MgO (Fm-3m), Cr migration by the interstitial mechanism, path: the lowest for long-range travel, charge +1; DFT-PBEsol (remark: not checked against measurements); migration barrier 0.42 eV; migration volume (positive if pressure raises the barrier) 0.6 Å³
HfC (Fm-3m), Pt_i diffusion; optB86b-vdW on r2SCAN geometries (remark: not checked against measurements); migration barrier (in all three dimensions) 2.62 eV; solution energy at the highest saddle (against bulk Pt) 9.60 eV; energy of the true interstitial above the lowest form, where it takes a host atom's site 2.21 eV; migration barrier as a true interstitial, never resting on a host atom's site 0.42 eV
diffusion of the interstitial N in bulk C54 TiSi2; DFT-r2SCAN (remark: this method missed its lab check); migration barrier 0.93 eV
Al3Sc (Pm-3m), vacancy-mediated migration of Bi, on the Al sublattice, in a pair with one Al vacancy; PBEsol on r2SCAN geometries (remark: not checked against measurements; activation energies built on it missed their lab check); migration barrier (in all three dimensions) 1.16 eV; top of the highest hop in which the guest moves (above the lowest guest-vacancy pair) 0.78 eV
Ta2C (P-3m1), vacancy-mediated migration of La, on the Ta sublattice, in a pair with one Ta vacancy; PBEsol on r2SCAN geometries (remark: not checked against measurements; activation energies built on it missed their lab check); migration barrier (within the (001) plane) 4.84 eV; upper bound on the migration barrier (in all three dimensions) 6.91 eV; top of the highest hop in which the guest moves (above the lowest guest-vacancy pair) 4.84 eV
Os (P63/mmc), vacancy-mediated migration of Ca, on the Os sublattice, in a pair with one Os vacancy; optB86b-vdW on r2SCAN geometries (remark: not checked against measurements); migration barrier (within the (001) plane) 2.94 eV; upper bound on the migration barrier (in all three dimensions) 3.08 eV; top of the highest hop in which the guest moves (above the lowest guest-vacancy pair) 0.63 eV; solute-vacancy binding energy (positive if they attract) 0.80 eV
surface Si vacancy on Si-terminated NbSi2(10-11) (C40 structure), surface reconstructed within the as-cleaved cell, lowest-energy structure found; RPBE (remark: the same calculation in r2SCAN missed its lab check on pure metals' adatoms; its lowest form is 2 × Si vacancy plus Si adatom; a lower path may exist; this form of the face wouldn't be stable in equilibrium); migration barrier (along [010]) 1.05 eV; activation energy of diffusion, formation plus migration (along [010], stoichiometric crystal at 300 °C) 1.36 eV; migration barrier counted from the lowest metastable state on its path (along [010]) 0.98 eV; saddle-point energy relative to the unreconstructed defect (along [010]) 0.99 eV; migration barrier (across [010]) 1.07 eV; activation energy of diffusion, formation plus migration (across [010], stoichiometric crystal at 300 °C) 1.38 eV
ZrSi2 (Cmcm), Hf migration by the vacancy mechanism, on Zr's site, paired with a vacancy of Zr, axes c < a < b; optB86b-vdW on r2SCAN geometries (remark: not checked against measurements; activation energies built on it missed their lab check); migration barrier (within the (010) plane) 5.27 eV; upper bound on the migration barrier (in all three dimensions) 5.93 eV; top of the highest hop in which the guest moves (above the lowest guest-vacancy pair) 5.26 eV
diffusion of the pair of substitutional Al and a vacancy on Si sites in bulk fluorite NiSi2; DFT-r2SCAN (remark: not checked against measurements); migration barrier 1.44 eV
Ti2AlC (P63/mmc), Na_i diffusion; RPBE on r2SCAN geometries (remark: not checked against measurements); migration barrier (within the (001) plane) 0.21 eV; upper bound on the migration barrier (in all three dimensions) 7.31 eV; solution energy at the highest saddle (against bulk Na) 3.70 eV
Mo3Si (Pm-3n), Ru_i diffusion; optB86b-vdW on r2SCAN geometries (remark: not checked against measurements); migration barrier (in all three dimensions) 1.51 eV; solution energy at the highest saddle (against bulk Ru) 7.24 eV
Ni3Si (Pm-3m), vacancy-mediated migration of Ru, on the Ni sublattice, in a pair with one Ni vacancy; optB86b-vdW on r2SCAN geometries (remark: not checked against measurements; an upper bound; activation energies built on it missed their lab check); migration barrier (in all three dimensions) 1.13 eV; top of the highest hop in which the guest moves (above the lowest guest-vacancy pair) 1.03 eV
RuAl (Pm-3m), vacancy-mediated migration of K, on the Al sublattice, in a pair with one Al vacancy; DFT-r2SCAN (remark: not checked against measurements; a structure wasn't relaxed in its final electronic state; a lower path may be missing; activation energies built on it missed their lab check); migration barrier (in all three dimensions) 3.53 eV; top of the highest hop in which the guest moves (above the lowest guest-vacancy pair) 3.53 eV
TiB2 (P6/mmm), Os_i diffusion; RPBE on r2SCAN geometries (remark: not checked against measurements); migration barrier (within the (001) plane) 1.20 eV; migration barrier (in all three dimensions) 2.22 eV; energy of the true interstitial above the lowest form, where it takes a host atom's site 0.78 eV; migration barrier as a true interstitial, never resting on a host atom's site 0.42 eV
rutile GeO2, Pt_i diffusion, path: the lowest for long-range travel along one line, charge +2; DFT-HSE06 (remark: not checked against measurements); migration barrier 1.51 eV; migration volume (positive if pressure raises the barrier) 1.4 Å³; slope of the migration barrier with tensile biaxial strain in the (001) plane -329 meV/%; slope of the migration barrier with tensile strain under uniaxial stress along [100] -90 meV/%
sinoite (Si2N2O), Ca_i diffusion, path: the lowest for long-range travel along one line, charge +2; DFT-HSE06 (remark: not checked against measurements); migration barrier 1.01 eV; migration volume (positive if pressure raises the barrier) 2.9 Å³; slope of the migration barrier with tensile biaxial strain in the (001) plane -36 meV/%; slope of the migration barrier with tensile strain under uniaxial stress along [100] 26 meV/%
diffusion of the pair of substitutional Cl and a vacancy on Ru sites along the coincidence interface of RuAl(110) with O-terminated α-quartz SiO2(0001), 10:6 supercell match, relative rotation 0°, with the strain (1.1% and -1%) applied to SiO2; DFT-r2SCAN (remark: this method missed its lab check; an idealized interface; the host has moments that may be an artifact; not relaxed in its magnetic state; a lower path may exist; the interface was relaxed in a higher electronic state); migration barrier (along [1-10]) 3.63 eV; migration barrier in the easiest direction minus the bulk's 1.33 eV; migration barrier in the easiest direction minus the bulk's, plus the segregation energy -6.06 eV
VN (P-6m2), vacancy-mediated migration of In, substituting for V, as a complex with a vacant V site; DFT-r2SCAN (remark: not checked against measurements; a structure wasn't relaxed in its final electronic state; activation energies built on it missed their lab check); migration barrier (within the (001) plane) 2.53 eV; upper bound on the migration barrier (in all three dimensions) 2.96 eV; top of the highest hop in which the guest moves (above the lowest guest-vacancy pair) 1.32 eV
Hf (P63/mmc), vacancy-mediated migration of Cd, on the Hf sublattice, in a pair with one Hf vacancy; DFT-r2SCAN (remark: not checked against measurements); migration barrier (within the (001) plane) 1.05 eV; upper bound on the migration barrier (in all three dimensions) 1.13 eV; top of the highest hop in which the guest moves (above the lowest guest-vacancy pair) 1.05 eV; solute-vacancy binding energy (positive if they attract) 0.10 eV
IrAl (Pm-3m), vacancy-mediated migration of Ti, on the Al sublattice, in a pair with one Al vacancy; PBEsol on r2SCAN geometries (remark: not checked against measurements; activation energies built on it missed their lab check); migration barrier (in all three dimensions) 3.47 eV; top of the highest hop in which the guest moves (above the lowest guest-vacancy pair) 3.47 eV
Ti2CN (I41/amd), vacancy-mediated migration of Y, ordered compound, not a random alloy, X_Ti–V_Ti pair (X = migrating atom); optB86b-vdW on r2SCAN geometries (remark: not checked against measurements; activation energies built on it missed their lab check); migration barrier (in all three dimensions) 4.35 eV; top of the highest hop in which the guest moves (above the lowest guest-vacancy pair) 4.12 eV
diffusion of the O interstitial or interstitialcy along the Σ7 (21-30) twin boundary in WC-type TaN; DFT-r2SCAN (remark: not checked against measurements); migration barrier (along [0001]) 1.60 eV; migration barrier (along [4-510]) 4.52 eV; migration barrier in the easiest direction minus the bulk's -2.65 eV; migration barrier in the easiest direction minus the bulk's, plus the segregation energy -6.65 eV
TiSi (Pnma), Mg migration by the vacancy mechanism, on Si's site, paired with a vacancy of Si, axes b < c < a; optB86b-vdW on r2SCAN geometries (remark: not checked against measurements; an upper bound; activation energies built on it missed their lab check); migration barrier (along [010]) 2.80 eV; upper bound on the migration barrier (in all three dimensions) 2.94 eV; top of the highest hop in which the guest moves (above the lowest guest-vacancy pair) 2.15 eV
Ti5Si3 (P63/mcm), vacancy-mediated migration of Hf, on the Ti sublattice, in a pair with one Ti vacancy; RPBE on r2SCAN geometries (remark: not checked against measurements; a structure wasn't relaxed in its final electronic state; activation energies built on it missed their lab check); migration barrier (along [001]) 2.73 eV; upper bound on the migration barrier (in all three dimensions) 3.46 eV; top of the highest hop in which the guest moves (above the lowest guest-vacancy pair) 2.69 eV